bare, unpassivated amorphous InGaZnO4, surface Ga atom (bonded to 4 O, and to N of the adsorbate; 2.0 Å below the adsorbate-free surface's top heavy atom) beside intact adsorbed In(NMe2)3, adsorbate coverage of 0.86 per nm² | PBEsol ΔSCF on r²SCAN+rVV10 geometries (remark: its lab check passed, but had no case like this; one small patch, and a learned potential made the glass) | Ga 2p3/2 binding energy shift relative to the substrate peak 0.17 eV
gaseous Sb(SiMe3)3, name: tris(trimethylsilyl)antimony | PBE0-D3(BJ)//ωB97X-D3(BJ) (remark: not checked against measurements; the ion is at best metastable) | EA (adiabatic) -0.39 eV | anion VDE 1.01 eV
gas-phase ion-pair dissociation e⁻ + YCl3(PH3) → YCl2(PH3)⁺ + Cl⁻ + e⁻ | ωB97M-V//ωB97X-D3(BJ) (remark: not checked against measurements) | thermochemical onset at 0 K 7.72 eV
gas-phase ion-pair formation e⁻ + YCl2(OiPr) → YCl(OiPr)⁺ + Cl⁻ + e⁻ | r²SCAN-D4//ωB97X-D3(BJ) (remark: not checked against measurements) | thermochemical onset at 0 K 7.54 eV
amorphous In-Ga-Zn oxide (In:Ga:Zn = 1:1:2), O vacancy (charge +1; the missing O was bonded to 2 Ga and 1 Zn; nearest metals Ga at 1.5 Å, Ga at 1.8 Å, Zn at 2.0 Å, In at 3.2 Å and Zn at 3.2 Å) | LAK on r²SCAN geometries (remark: not checked against measurements; a learned potential made the glass; the structure isn't a minimum in HSE06; this form is never the stable one in HSE06) | standard deviation of the complete electron paramagnetic resonance line shape from hyperfine coupling to indium, gallium and hydrogen nuclei 50.5 mT | RMS field spread σ_B of the whole In, Ga and H EPR hyperfine pattern about its center of gravity (largest single-nucleus contribution excluded) 15.0 mT | spin participation ratio (as a fraction of a cell of about 160 atoms) 0.056
gas-phase abstraction Ir(acac)(cod) + OH → Ir(CH3C(O)CHC(CH2)O)(cod) + H2O, acac: acetylacetonate, cod: 1,5-cyclooctadiene | ωB97X-D3(BJ) | Hirshfeld charge of Ir in the first product 0.20 e | interatomic distance R(O-H) of the newly created bond in the second product 0.96 Å | Mayer bond order (MBO) of the newly formed O–H bond in the second product 1.00 | Hirshfeld charge of the oxygen atom in the second product -0.33 e
amorphous In-Ga-Zn oxide (In:Ga:Zn = 4:2:3), Zn atom (neighbours O at 1.88, 1.96, 1.97 and 2.02 Å; nearest metal Zn at 2.98 Å; 2.59 Å from the defect) at interstitial H (charge +1; as a hydroxyl; nearest metals Zn at 2.4 Å, In at 2.5 Å, Zn at 2.6 Å, In at 2.7 Å and Ga at 3.0 Å) | HSE06 on r²SCAN geometries (remark: such values missed their lab check; a learned potential made the glass) | ⁶⁷Zn C_Q -17.3 MHz | electric field gradient asymmetry parameter 0.43
Ti38B25N37, amorphous phase, NM calculation | r2SCAN meta-GGA (remark: not checked against measurements; a learned potential made the glass; rough, from one cell) | bulk modulus 180 GPa
the gas-phase dissociation RhCp(C2Me2)⁺ → RhCp⁺ + MeC≡CMe, C2Me2: 2-butyne | ωB97M-V//ωB97X-D3(BJ) (remark: not checked against measurements) | 0 K dissociation energy 1.94 eV
In-Zn-O in the amorphous phase (In:Zn at. ratio 2:1), O atom (neighbours In at 2.05 Å (which has 4 O), In at 2.07 Å (4 O), In at 2.14 Å (6 O); 2.45 Å from the defect) at an O vacancy holding one H (charge +1; as H on metal; the missing O was bonded to 2 In and 2 Zn; nearest metals In at 2.1 Å, Zn at 2.2 Å, Zn at 2.6 Å, In at 2.6 Å and Zn at 3.3 Å) | r2SCAN meta-GGA (remark: not checked against measurements; a learned potential made the glass; without the cell's charged background, about 0.2 eV higher per unit of positive charge; with the core hole its sign may differ) | O 1s binding energy shift in the initial-state approximation, relative to the O mean in the pristine film 0.36 eV | O 1s binding energy shift in the initial-state approximation, relative to the same atom without the defect 0.47 eV
gaseous AlPhCl⁻, anion of: chloro(phenyl)aluminium | ωB97M-V//ωB97X-D3(BJ) | spin multiplicity of the lowest electronic state 1
adsorbed SiCl3OC(CH3)(CHC(CH3)(O)) on IrSi(011) (Si termination, lattice parameters b < a < c) | optB88-vdW//rev-vdW-DF2 (remark: the same calculation in rev-vdW-DF2 missed its lab check on binding energies; a lower, chelated state may have been missed) | free energy of adsorption with harmonic vibrational contributions at 200 °C and 10 Pa -0.83 eV | free energy of adsorption with harmonic vibrational contributions at 300 °C and 10 Pa -0.52 eV | free energy of adsorption with harmonic vibrational contributions at 400 °C and 10 Pa -0.21 eV
gaseous Mo(NtBu)H, name: (tert-butylimido)hydridomolybdenum | ωB97M-V//ωB97X-D3(BJ) (remark: a ground state's spin is unsure) | molybdenum 5s content of the orbital containing the added electron in the relaxed negative ion 57 % | molybdenum 4d content of the orbital containing the added electron in the relaxed negative ion 37 % | root-mean-square radius of the excess electron's orbital at the optimized anion geometry 2.1 Å
gaseous OsI2⁺, sextet, cation of: osmium diiodide | ωB97X-D3(BJ) | net atomic charge of osmium in the Hirshfeld scheme 0.57 e | partial charge per I atom (Hirshfeld) 0.22 e | Hirshfeld spin population on the Os atom 3.79 | unpaired spin population on each iodine from Hirshfeld analysis 0.60
CH2CC(O)CHCCC* dissociation to CHCC(O)CHCCC* + H* at the (211) surface of iridium | rev-vdW-DF2 (remark: this method missed its lab check) | energy barrier for the surface reaction from the adsorbed initial state 0.87 eV
single gas-phase pair of neutral Sr and Ag atoms, lowest potential curve found, separated-atom asymptote set to zero | scalar-relativistic PBE0 (remark: not checked against measurements) | interatomic potential at 1.3 Å 54.25 eV | interatomic potential at 1.4 Å 35.94 eV | interatomic potential at 1.5 Å 23.96 eV | interatomic potential at 1.6 Å 15.98 eV | interatomic potential at 1.8 Å 7.035 eV | interatomic potential at 2 Å 2.871 eV
SiO adsorbate on NbSi2(10-12), Si-terminated | detailed balance with unit sticking on RPBE//rev-vdW-DF2 (remark: the same calculation in rev-vdW-DF2 missed its lab check on binding energies) | log10(k_des/s⁻¹) at 200 °C -5.3 | log10(k_des/s⁻¹) at 300 °C -1.5 | log10(k_des/s⁻¹) at 400 °C 1.1
a-Si3N4 with 4.3 NH2/nm² and 4.3 NH/nm², reaction Ru(chd)(CO)3 → Ru(chd)(CO)2* + CO (Ru(chd)(CO)3 = tricarbonyl(1,3-cyclohexadiene)ruthenium) at a full inhibitor layer of acetic acid (bound by AcOH + NH2* → C2H3O2* + NH3; 4.3 per nm²), less one molecule per cell,, in-plane cell area 1.16 nm², pressure of the gas 10 Pa | transition-state theory on optB88-vdW//r²SCAN+rVV10 (remark: not checked against measurements; an unconfirmed saddle; its edge-sharing tetrahedra may be unusually reactive; one patch of a glass that a learned potential made; the slab has a lower form; with estimated vibrations) | Arrhenius activation energy referenced to the adsorbed state at 250 °C 1.57 eV | log10 of the rate constant from the adsorbed state in s⁻¹ at 250 °C -1.3 | log10 of the backward rate constant (s⁻¹) at 250 °C 8.2 | log10 of the reaction probability per surface collision at 250 °C -11.1
Si dangling-bond defect of the Si_2O≡Si type near the interface of SiO2 on Si(001), 1.2 Å into the Si from interface 1, total charge +1, reaction: Si-H → bare Si + H in a nearby bond | HSE06 hybrid DFT (remark: one path at one site in one model; this method missed its lab check) | reverse activation energy 0.47 eV
non-crystalline silicon oxycarbide containing 9 atom % C but no H (simulation cell Si42C10O64), one Kr atom, at one cell's lowest site, centred 3.46 Å from the nearest atom of the undisturbed glass, closest contacts Kr to O 3.47 Å and Kr to O 3.49 Å | PBE0-D3(BJ) on r²SCAN+rVV10 geometries (remark: not checked against measurements; the glass is a bond-switching model) | energy of solution from the gas phase (negative if energetically favourable) -0.35 eV
amorphous-phase Si2N2O, reaction Si-O + NH3 → Si-NH2 + H-O of one molecule with one Si-O bond, average of 3 typical bonds | rev-vdW-DF2 on r²SCAN+rVV10 geometries (remark: the same calculation in r2SCAN+rVV10 missed its lab check on reaction energies; a learned potential made the glass; at some sites the attacked bond doesn't fully break) | E(product) − E(empty glass) − E(free molecule) 1.42 eV
second transition state in the aqueous cleavage of the Si-O bond of SiH3-OH by HF, 3 further explicit waters, etchant at 1 mol/L, associative path; at this point: 2 H transfers | ωB97M-V/SMD//B3LYP-D4 | Wiberg bond order (WBO) of the silicon–oxygen bond to the leaving group 0.45 | partial charge on the central Si from IAO population analysis 1.07 e | IAO-derived partial atomic charge on the O being displaced -0.85 e
TiN(001)/a-HfO2/TiN(001) stack with 5.2 extra O atoms per nm², La on Hf's site (2.9 Å into the amorphous HfO2 from the electrode's outer plane; nearest its centre are La at 0.0 Å, O at 2.3 Å and O at 2.3 Å) in a stack | PBEsol on r²SCAN geometries (remark: atoms' shifts narrowly missed their lab check; one small model of the interface; the stack has a lower, rebuilt form; includes a wider rearrangement of the stack; atoms move off their sites) | initial-state O 1s core-electron binding energy shift (ΔCEBE) induced by the defect on one atom lying 2.6 Å from its centre, the higher in value of 2 classes at that radius 0.14 eV | defect-induced initial-state N 1s CLS of a single atom at 3.0 Å from the centre of the defect -0.08 eV | defect-induced initial-state O 1s CLS of a single atom at 3.0 Å from the centre of the defect 0.64 eV | defect-induced initial-state Ti 2p CLS of a single atom at 3.4 Å from the centre of the defect -0.62 eV | defect-induced initial-state Hf 4f CLS of a single atom at 3.4 Å from the centre of the defect 0.11 eV | defect-induced initial-state O 1s CLS of a single atom at 3.4 Å from the centre of the defect 0.06 eV
Si(100)-(2×1), with one H on each dimer atom, Cl atom (bonded to Si of the surface) of the adsorbed product of the step Si-H* + MoCl5 → Si-Cl* + MoHCl4, coverage 0.85 per nm² | HSE06 ΔSCF on r²SCAN+rVV10 geometries (remark: not checked against measurements; the product may have lower forms) | chemical shift ΔE_b of the chlorine 2p3/2 binding energy relative to chlorine bonded to hydrogen in HCl vapour -3.62 eV
4H-SiC(0001), with one OH on each top Si atom, ordered monolayer of the silanetriol C18H40O3Si (O-H* + R-Si(OH)3 → O-Si(OH)2R* + H2O, R = octadecyl) | r²SCAN+rVV10 on rev-vdW-DF2 geometries (remark: not checked against measurements; on the hexagonally stacked one of this polytype's two terraces; the silanes aren't cross-linked; a small difference, which magnifies errors) | ΔE_rxn per additional molecule for a coverage change from 4.07 to 4.88 nm⁻² (exothermic if negative) 2.3 eV
m-phase Hf0.5Zr0.5O2 (P21/c) containing magnesium at 3.12% and tungsten at 3.12% of all cations, zero stress, one Hf15Zr15MgWO64 special quasirandom structure (SQS) | DFT-LDA | ε_r^S (static, mean) 19.0 | minimum principal static dielectric constant (clamped, constant strain) 15.5 | middle eigenvalue of the static dielectric tensor at fixed strain 19.7 | maximum principal static dielectric constant, strain-clamped 21.7
In-Ga-Zn oxide (amorphous, 2:3:1 metal atomic ratio), O atom (bonded to 1 In and 2 Ga; 3.66 Å from the defect) at interstitial H (charge -1; as a hydroxyl; nearest metals Ga at 2.5 Å, Ga at 2.7 Å, In at 2.8 Å, In at 3.0 Å and Ga at 3.2 Å) | HSE06 on r²SCAN geometries (remark: such values missed their lab check; a learned potential made the glass; it may ionize in a larger cell; metals trap two of the electrons, and in HSE06 such forms are almost never as stable as charge +1) | ¹⁷O NMR quadrupolar coupling parameter C_Q 5.24 MHz
zinc-blende gallium phosphide [F-43m], Mg_i, defects of charge +2 at 1 × 10²⁰ cm⁻³, no scattering by free electrons or holes | HSE06 (partly with r²SCAN force constants) + T-matrix and Boltzmann transport (remark: the same calculation in r2SCAN missed its lab check on dopants that give free carriers; the defect's scattering is probably a little low) | 200 K lattice thermal conductivity 92.2 W/(m K) | 400 K lattice thermal conductivity 48.6 W/(m K) | 600 K lattice thermal conductivity 33.3 W/(m K)
α-quartz silica, V_Si–Li_i complex, charge -2, spin 1/2, about C1 symmetry, nucleus: O with 2 Si at 1.61 to 1.64 Å, 2.62 Å from the atom with the most spin | r²SCAN on HSE06 geometries (remark: HSE06, which gave the structure, may spread the hole too far) | quadrupolar coupling constant χ of oxygen-17 -5.29 MHz | site spin magnetisation (Voronoi-cell integration) 0.015 electrons
amorphous In-Ga-Zn oxide (In:Ga:Zn = 10:1:1), O atom (bonded to 3 In; 2.86 Å from the defect) at an O vacancy holding one H (charge -1; as H on metal; the missing O was bonded to 4 In; nearest metals In at 2.2 Å, In at 2.4 Å, In at 2.5 Å, In at 2.6 Å and In at 2.6 Å) | r2SCAN meta-GGA (remark: not checked against measurements; a learned potential made the glass; it may ionize in a larger cell; metals trap two of the electrons, and in HSE06 such forms are almost never as stable as charge +1; without the cell's charged background, about 0.2 eV higher per unit of positive charge; with the core hole its sign may differ) | O 1s binding energy shift in the initial-state approximation, relative to the O mean in the pristine film -0.28 eV | O 1s binding energy shift in the initial-state approximation, relative to the same atom without the defect -0.28 eV
GaAs (F-43m) with Zn on 1.56% of the Ga sites (3.4×10²⁰ cm⁻³), periodic array of neutral dopants, at the undoped r2SCAN lattice, no spin-orbit coupling | TASK on r²SCAN geometries (remark: not checked against measurements) | relative band velocity at E_F (doped/undoped, with the dopant-array band-folding correction) 0.98 | band-unfolding weight on the Fermi surface 95 % | site-projected band weight on Zn (Fermi surface) 1.6 % | projection of the pristine host band onto the atom the dopant replaces, at the Fermi surface 0.4 %
single gas-phase pair of neutral Cl and Ga atoms, lowest potential curve found, separated-atom asymptote set to zero | scalar-relativistic r²SCAN (remark: not checked against measurements) | interatomic potential at 1.1 Å 50.10 eV | interatomic potential at 1.2 Å 31.50 eV | interatomic potential at 1.3 Å 18.81 eV | interatomic potential at 1.4 Å 10.24 eV | interatomic potential at 1.5 Å 4.531 eV | interatomic potential at 1.6 Å 0.790 eV